When Zr8LiPdAg2 (I4/mmm) is calculated with DFT-PBEsol, the electronic density of states near the Fermi level (within about 0.4 eV) is 0.746 states/eV per atom, the shear modulus (VRH average) is 37.80 GPa, the Young's modulus E in the Hill approximation is 101.4 GPa, the highest zone-center phonon frequency of the computed cell is 411.2 cm^-1, the alloy formation enthalpy from the P4/mmm parent compounds Zr$_4$PdAg and Zr$_4$LiAg is -10.73 meV per atom and the ν (Hill average) is 0.341.
When AlW (Fd$\bar{3}$m, no. 227) is calculated with optB88-vdW, the electronic density of states near the Fermi level (within about 0.4 eV) is 0.346 states/eV per atom.
When O$_2$ScSn (C2/m, no. 12) is calculated with DFT-r2SCAN, the electronic density of states near the Fermi level (within about 0.4 eV) is 0.112 states/eV per atom.
We ran DFT-r2SCAN on In$_5$Ni$_4$Sn$_3$ (P$\bar{4}$3m, no. 215) and found that its electronic density of states near the Fermi level (within about 0.4 eV) is 0.347 states/eV per atom and its highest zone-center phonon frequency of the computed cell is 196.7 cm^-1.
When CoMnRhTi$_3$ (I4/mmm, no. 139) is calculated with DFT (LDA), the electronic density of states near the Fermi level (within about 0.4 eV) is 0.860 states/eV per atom and the highest spin moment of any atom is 0.000 Bohr magnetons.
We ran SOGGA11 on WMo2CoRu (Fmm2) and found that its electronic density of states near the Fermi level (within about 0.4 eV) is 1.054 states/eV per atom.
When Sr2PdPtSb2 (Pc) (on the lattice of Sr2PdPtAs2) is calculated with rev-vdW-DF2, the electronic density of states near the Fermi level (within about 0.4 eV) is 0.399 states/eV per atom.
When VMoPt4 (Pmmm) is calculated with DFT-r2SCAN, the electronic density of states near the Fermi level (within about 0.4 eV) is 0.629 states/eV per atom.
When AgAl$_6$CuNb$_4$ (C2/m, no. 12) is calculated with DFT-PBEsol, the electronic density of states near the Fermi level (within about 0.4 eV) is 0.460 states/eV per atom, the shear modulus (VRH average) is 76.89 GPa, the Young's modulus E in the Hill approximation is 196.2 GPa, the ν (Hill average) is 0.276, the longitudinal sound velocity v$_l$ (polycrystalline) is 6.334 km s⁻¹ and the aggregate shear-wave velocity V$_S$ is 3.525 km s⁻¹.
We ran DFT-r2SCAN on InLu$_2$O$_6$Sn$_3$ (C2/m, no. 12) (biaxially strained by -3% in the (010) plane, cell otherwise fixed) and found that its electronic density of states near the Fermi level (within about 0.4 eV) is 0.121 states/eV per atom, its strain energy is 29.12 meV per atom and its average in-plane stress (σ$_{xx}$ + σ$_{yy}$)/2 (tensile > 0) is -10.31 GPa.
When AgCu$_4$Sr (R3m, no. 160) is calculated with DFT-r2SCAN, the electronic density of states near the Fermi level (within about 0.4 eV) is 0.385 states/eV per atom and the highest zone-center phonon frequency of the computed cell is 248.3 cm^-1.
When Co$_2$SnZr (I4/mmm, no. 139) is calculated with BEEF-vdW, the electronic density of states near the Fermi level (within about 0.4 eV) is 0.360 states/eV per atom, the spin polarization near the Fermi level is 34.82 % and the highest spin moment of any atom is 1.104 Bohr magnetons.
We ran DFT (LDA) on Y6In2GaP3 (C2/m) (+0.5% biaxial strain in the (010) plane) and found that its electronic density of states near the Fermi level (within about 0.4 eV) is 0.518 states/eV per atom.
When LaO$_{12}$Ta$_2$Y$_4$ (Cm, no. 8) is calculated with HISS+SOC (remark: doubtful: a missing or small moment may come from starting with too little spin, or none), the electronic density of states near the Fermi level (within about 0.4 eV) is 0.064 states/eV per atom.
We ran DFT-HSE06 on Al$_4$Ru$_2$Sc$_3$Ti$_3$ (I4/mmm, no. 139) and found that its electronic density of states near the Fermi level (within about 0.4 eV) is 0.530 states/eV per atom, its highest zone-center phonon frequency of the computed cell is 367.8 cm^-1 and its alloy formation enthalpy from the P4/mmm parent compounds Sc$_3$RuAl$_2$ and Ti$_3$RuAl$_2$ is 37.59 meV per atom.
We ran vdW-DF-cx on Mn2GaSi (Cmmm) and found that its electronic density of states near the Fermi level (within about 0.4 eV) is 0.693 states/eV per atom, its spin polarization near the Fermi level is -47.50 % and its highest spin moment of any atom is 1.938 Bohr magnetons.
When MoWReS5Te (Cm) is calculated with rVV10, the electronic density of states near the Fermi level (within about 0.4 eV) is 0.356 states/eV per atom, the shear modulus (VRH average) is 27.00 GPa, the Young's modulus E in the Hill approximation is 68.16 GPa, the highest zone-center phonon frequency of the computed cell is 395.4 cm^-1, the alloy formation enthalpy from the Cm parent compounds Mo$_2$ReS$_5$Te and W$_2$ReS$_5$Te is -7.349 meV per atom and the ν (Hill average) is 0.262.
When Ga$_2$InPd$_3$Rh$_3$Zn$_3$ (Cmm2, no. 35) (P = 8 GPa) is calculated with rMS-RPBEl, the electronic density of states near the Fermi level (within about 0.4 eV) is 0.321 states/eV per atom.
When Zr2TeS (Pmc21) is calculated with DFT-HSE06, the electronic density of states near the Fermi level (within about 0.4 eV) is 0.293 states/eV per atom, the shear modulus (VRH average) is 50.96 GPa, the Young's modulus E in the Hill approximation is 128.2 GPa, the highest zone-center phonon frequency of the computed cell is 359.3 cm^-1, the ν (Hill average) is 0.258 and the longitudinal sound velocity v$_l$ (polycrystalline) is 4.937 km s⁻¹.
We ran DFT-PBEsol on CrCu$_3$ (Pm$\bar{3}$m, no. 221) and found that its electronic density of states near the Fermi level (within about 0.4 eV) is 0.510 states/eV per atom, its shear modulus (VRH average) is 43.90 GPa, its Young's modulus E in the Hill approximation is 119.9 GPa, its highest zone-center phonon frequency of the computed cell is 268.5 cm^-1, its highest spin moment of any atom is 3.276 Bohr magnetons and its ν (Hill average) is 0.366.
When Pt$_3$S$_6$Se$_2$ (P1, no. 1) is calculated with LAK, the electronic density of states near the Fermi level (within about 0.4 eV) is 0.419 states/eV per atom.
When trigonal BaSi$_2$ is calculated with r2SCAN+D3(BJ), the electronic density of states near the Fermi level (within about 0.4 eV) is 0.299 states/eV per atom.
We ran DFT-HSE06 on YZrP2 (C2/m) and found that its electronic density of states near the Fermi level (within about 0.4 eV) is 0.320 states/eV per atom.
We ran WC on Pt3Si2 (Cmcm) and found that its electronic density of states near the Fermi level (within about 0.4 eV) is 0.329 states/eV per atom.
We ran DFT-PBEsol on Mg3HgSe4 (Pm-3m) and found that its electronic density of states near the Fermi level (within about 0.4 eV) is 0.113 states/eV per atom, its shear modulus (VRH average) is 35.93 GPa, its Young's modulus E in the Hill approximation is 91.60 GPa, its highest zone-center phonon frequency of the computed cell is 196.6 cm^-1, its alloy formation enthalpy from the Fm$\bar{3}$m parent compounds MgSe and HgSe is 26.91 meV per atom and its ν (Hill average) is 0.275.
We ran r2SCAN+D3(BJ) on SeTe$_7$Zr$_4$ (P3m1, no. 156) and found that its electronic density of states near the Fermi level (within about 0.4 eV) is 0.229 states/eV per atom, its highest zone-center phonon frequency of the computed cell is 227.8 cm^-1 and its alloy formation enthalpy from the P$\bar{3}$m1 parent compounds ZrTe$_2$ and ZrSe$_2$ is 4.591 meV per atom.
We ran HSEsol on Sc2PdZn (P4/mmm) and found that its electronic density of states near the Fermi level (within about 0.4 eV) is 0.504 states/eV per atom.
We ran DFT-HSE06 on AlCu$_2$S$_3$ (Cm, no. 8) and found that its electronic density of states near the Fermi level (within about 0.4 eV) is 0.395 states/eV per atom.
When Ru$_2$Si$_2$Yb (I4/mmm, no. 139) is calculated with DFT-HSE06, the electronic density of states near the Fermi level (within about 0.4 eV) is 0.448 states/eV per atom.
When CaCu$_2$O$_3$ (Pmmn, no. 59) is calculated with HISS, the electronic density of states near the Fermi level (within about 0.4 eV) is 0.190 states/eV per atom.
We ran DFT-r2SCAN on O$_8$PdPtRu$_2$ (Immm, no. 71) and found that its electronic density of states near the Fermi level (within about 0.4 eV) is 0.578 states/eV per atom.
We ran optB86b-vdW on Pd$_4$Sn (P2/m, no. 10) and found that its electronic density of states near the Fermi level (within about 0.4 eV) is 0.541 states/eV per atom.